| formula | system | method | remark | result |
|---|---|---|---|---|
| gaseous YMe2(OH) | name: hydroxodimethylyttrium | B2GP-PLYP-D3(BJ)//ωB97X-D3(BJ) | not checked against measurements | VIE 8.26 eV; IE_ad 7.66 eV; vertical EA 0.43 eV; electron affinity (adiabatic) 0.66 eV; first VDE of the corresponding monoanion 0.75 eV |
| gaseous Li(MeCp) | name: (methylcyclopentadienyl)lithium | ωB97M-V//ωB97X-D3(BJ) | not checked against measurements | VIE 7.68 eV; IE_ad 7.24 eV |
| gaseous Nb(O)H3 | name: trihydridooxoniobium | PBE0-D3(BJ)//ωB97X-D3(BJ) | not checked against measurements | VIE 11.45 eV; AIE (cation rearranges) 8.26 eV; vertical EA 1.11 eV; electron affinity (adiabatic) 1.54 eV; first VDE of the corresponding monoanion 1.86 eV |
| gaseous CdMe2 | name: dimethylcadmium | CCSD(T)//ωB97X-D3(BJ) | - | VIE 9.07 eV |
| gaseous SnCl2(SMe2) | name: dichloro(dimethyl sulfide)tin | B2GP-PLYP-D3(BJ)//ωB97X-D3(BJ) | not checked against measurements | VIE 8.91 eV; IE_ad 8.51 eV; AEA (anion consists of loosely bound fragments) 0.99 eV; vertical detachment energy of the anion (weakly bound fragments) 1.96 eV |
| gaseous Si(OSiH3) | name: (siloxo)silicon | B2GP-PLYP-D3(BJ)//ωB97X-D3(BJ) | not checked against measurements | VIE 6.65 eV; IE_ad 6.18 eV; vertical EA 0.47 eV; electron affinity (adiabatic) 0.68 eV; first VDE of the corresponding monoanion 0.91 eV |
| gaseous GeCl2 | name: germanium dichloride | r2SCAN-D4//ωB97X-D3(BJ) | this method's mean absolute error is over its lab check's limit | VIE 10.30 eV |
| gaseous PH2(SiH3) | name: (silyl)phosphine | PBE0-D3(BJ)//ωB97X-D3(BJ) | not checked against measurements | VIE 9.78 eV; IE_ad 8.90 eV |
| gaseous SiCl3(NHtBu) | name: (tert-butylamino)trichlorosilane | r2SCAN-D4//ωB97X-D3(BJ) | not checked against measurements | VIE 9.05 eV; IE_ad 8.58 eV; electron affinity (adiabatic) 0.40 eV; first VDE of the corresponding monoanion 2.45 eV |
| gaseous ZnH(SMe) | name: hydrido(methanethiolato)zinc | CCSD(T)//ωB97X-D3(BJ) | not checked against measurements | VIE 8.97 eV; IE_ad 8.82 eV; electron affinity (adiabatic) 0.12 eV; first VDE of the corresponding monoanion 0.99 eV |
| gaseous BH2 | name: boron dihydride | CCSD(T)//ωB97X-D3(BJ) | not checked against measurements | VIE 9.00 eV; vertical EA 0.23 eV |
| gaseous TiF4(NCMe) | name: (acetonitrile)tetrafluorotitanium | r2SCAN-D4//ωB97X-D3(BJ) | not checked against measurements | VIE 12.11 eV; AIE (cation rearranges) 10.64 eV; vertical EA 0.37 eV; AEA (anion consists of loosely bound fragments) 1.15 eV; vertical detachment energy of the anion (weakly bound fragments) 2.56 eV |